{"compound": "GdNiO3", "space_group": "R-3c, rhombohedral", "system": "Ti_Gd defect, 1 in 8", "method": "PBEsol", "remark": "doubtful", "density of states within about 0.4 eV of the Fermi level [states/eV per atom]": 0.329}
{"compound": "B2NP(100)", "space_group": "P-4m2, tetragonal", "system": "4.3 Å film", "method": "PET-OMat-S (machine-learned potential)", "surface energy [J/m²]": 1.6}
{"compound": "SrLaRu2Si2", "space_group": "P4mm, tetragonal", "system": "V_Ru⁰ defect, 24-atom cell, from the pure elements", "method": "PET-OMAD-S (machine-learned potential)", "formation energy [eV]": 2.2}
{"compound": "CrCu8", "space_group": "I4/mmm", "method": "PBEsol", "formation energy [eV per atom]": 0.1}